First-principles data

CaAg2In3 (Immm) was studied in r2SCAN meta-GGA, where its reflectance (450 nm) equals 71 %, its reflectance (550 nm) equals 75 %, its reflectance (633 nm) equals 76 % and its reflectance (650 nm) equals 76 %. Mg2Ag2Zn intermetallic (C2/m) was studied in r2SCAN meta-GGA, where its reflectance (450 nm) equals 76 %, its reflectance (550 nm) equals 68 %, its reflectance (633 nm) equals 66 % and its reflectance (650 nm) equals 66 %. Ca2Ir2Al intermetallic (C2/c) was studied in r2SCAN meta-GGA, where its reflectance (450 nm) equals 44 %, its reflectance (550 nm) equals 44 %, its reflectance (633 nm) equals 46 % and its reflectance (650 nm) equals 46 %. Ti3CoNi2 intermetallic (P4/mmm) was studied in r2SCAN meta-GGA, where its reflectance (450 nm) equals 51 %, its reflectance (550 nm) equals 44 %, its reflectance (633 nm) equals 39 % and its reflectance (650 nm) equals 39 %. Within r2SCAN meta-GGA, HfPtSi (hafnium platinum silicide) (Pnma) is found to have a reflectance (450 nm) of 47 %, a reflectance (550 nm) of 52 %, a reflectance (633 nm) of 53 % and a reflectance (650 nm) of 52 %. Hf2NbC3 (hafnium niobium carbide) (Pnma) was studied in r2SCAN meta-GGA, where its reflectance (450 nm) equals 39 %, its reflectance (550 nm) equals 36 %, its reflectance (633 nm) equals 31 % and its reflectance (650 nm) equals 31 %. Within r2SCAN meta-GGA, Sr2AgZn7 intermetallic (P-4m2) is found to have a reflectance (450 nm) of 71 %, a reflectance (550 nm) of 74 %, a reflectance (633 nm) of 78 % and a reflectance (650 nm) of 78 %. Within r2SCAN+rVV10, La2YTe3 (Immm) is found to have a reflectance (450 nm) of 12 %, a reflectance (550 nm) of 20 %, a reflectance (633 nm) of 31 % and a reflectance (650 nm) of 32 %. Within r2SCAN meta-GGA, Ba2RhPd3In4 intermetallic (P-4m2) is found to have a reflectance (450 nm) of 48 %, a reflectance (550 nm) of 61 %, a reflectance (633 nm) of 63 % and a reflectance (650 nm) of 64 %. Within r2SCAN meta-GGA, MgMnAu2 intermetallic (P4/mmm) is found to have a reflectance (450 nm) of 62 %, a reflectance (550 nm) of 63 %, a reflectance (633 nm) of 61 % and a reflectance (650 nm) of 60 %. Nb3AuSn (P21/m) was studied in r2SCAN meta-GGA, where its reflectance (450 nm) equals 53 %, its reflectance (550 nm) equals 55 %, its reflectance (633 nm) equals 57 % and its reflectance (650 nm) equals 58 %. perovskite CaNbO3 was studied in r2SCAN meta-GGA, where its reflectance (450 nm) equals 5 %, its reflectance (550 nm) equals 3 %, its reflectance (633 nm) equals 43 % and its reflectance (650 nm) equals 49 %. Within r2SCAN meta-GGA, TiPd3Pt4 (I4/mmm) is found to have a reflectance (450 nm) of 64 %, a reflectance (550 nm) of 69 %, a reflectance (633 nm) of 70 % and a reflectance (650 nm) of 71 %. Within r2SCAN meta-GGA, C15 NbCr2 is found to have a reflectance (450 nm) of 64 %, a reflectance (550 nm) of 66 %, a reflectance (633 nm) of 65 % and a reflectance (650 nm) of 65 %. Within r2SCAN meta-GGA, Ni5As (nickel arsenide) (Cmmm) is found to have a reflectance (450 nm) of 61 %, a reflectance (550 nm) of 66 %, a reflectance (633 nm) of 66 % and a reflectance (650 nm) of 66 %. TiVCo intermetallic (Cmcm) was studied in r2SCAN meta-GGA, where its reflectance (450 nm) equals 55 %, its reflectance (550 nm) equals 55 %, its reflectance (633 nm) equals 57 % and its reflectance (650 nm) equals 57 %. FeCo4 intermetallic (I4/m) was studied in r2SCAN meta-GGA, where its reflectance (450 nm) equals 53 %, its reflectance (550 nm) equals 47 %, its reflectance (633 nm) equals 49 % and its reflectance (650 nm) equals 51 %. Within r2SCAN+rVV10, La3Pt3Bi4 intermetallic (I-43d) is found to have a reflectance (450 nm) of 43 %, a reflectance (550 nm) of 49 %, a reflectance (633 nm) of 50 % and a reflectance (650 nm) of 48 %. NaLaPd2In4 intermetallic (Amm2) was studied in r2SCAN meta-GGA, where its reflectance (450 nm) equals 54 %, its reflectance (550 nm) equals 53 %, its reflectance (633 nm) equals 54 % and its reflectance (650 nm) equals 55 %. 1T-NbSe2 (P-3m1) was studied in r2SCAN+rVV10, where its reflectance (450 nm) equals 23 %, its reflectance (550 nm) equals 30 %, its reflectance (633 nm) equals 42 % and its reflectance (650 nm) equals 44 %. Ni4GeB (C2/c) was studied in r2SCAN meta-GGA, where its reflectance (450 nm) equals 44 %, its reflectance (550 nm) equals 56 %, its reflectance (633 nm) equals 60 % and its reflectance (650 nm) equals 61 %. SrCu4F12 (strontium copper fluoride) (Im-3) was studied in r2SCAN meta-GGA, where its reflectance (450 nm) equals 21 %, its reflectance (550 nm) equals 29 %, its reflectance (633 nm) equals 21 % and its reflectance (650 nm) equals 21 %. Within r2SCAN meta-GGA, Mg6RuGa2 (P-62m) is found to have a reflectance (450 nm) of 63 %, a reflectance (550 nm) of 68 %, a reflectance (633 nm) of 69 % and a reflectance (650 nm) of 69 %. Within r2SCAN meta-GGA, Ti6InAl intermetallic (P-6m2) is found to have a reflectance (450 nm) of 53 %, a reflectance (550 nm) of 53 %, a reflectance (633 nm) of 56 % and a reflectance (650 nm) of 54 %. Within r2SCAN meta-GGA, Ag3ZnGa6 intermetallic (P-3m1) is found to have a reflectance (450 nm) of 82 %, a reflectance (550 nm) of 82 %, a reflectance (633 nm) of 83 % and a reflectance (650 nm) of 82 %. Within r2SCAN meta-GGA, RuAgAs (ruthenium silver arsenide) (P4/nmm) is found to have a reflectance (450 nm) of 42 %, a reflectance (550 nm) of 58 %, a reflectance (633 nm) of 56 % and a reflectance (650 nm) of 55 %. Within r2SCAN meta-GGA, RuPdZnGa intermetallic (Pmmm) is found to have a reflectance (450 nm) of 50 %, a reflectance (550 nm) of 49 %, a reflectance (633 nm) of 54 % and a reflectance (650 nm) of 55 %. Within r2SCAN+rVV10, K3CeSn2Se6 (C2/m) is found to have a reflectance (450 nm) of 29 %, a reflectance (550 nm) of 23 %, a reflectance (633 nm) of 25 % and a reflectance (650 nm) of 24 %. BaYTe2 (barium yttrium telluride) (R3m) was studied in r2SCAN+rVV10, where its reflectance (450 nm) equals 22 %, its reflectance (550 nm) equals 15 %, its reflectance (633 nm) equals 10 % and its reflectance (650 nm) equals 9 %. Within r2SCAN meta-GGA, Zr4PSe5 (C2/m) is found to have a reflectance (450 nm) of 33 %, a reflectance (550 nm) of 40 %, a reflectance (633 nm) of 48 % and a reflectance (650 nm) of 49 %. Within r2SCAN meta-GGA, Sc4InGeN2 (P-6m2) is found to have a reflectance (450 nm) of 44 %, a reflectance (550 nm) of 51 %, a reflectance (633 nm) of 54 % and a reflectance (650 nm) of 54 %. Within r2SCAN meta-GGA, Y3PdZn8 intermetallic (R3m) is found to have a reflectance (450 nm) of 48 %, a reflectance (550 nm) of 57 %, a reflectance (633 nm) of 60 % and a reflectance (650 nm) of 60 %.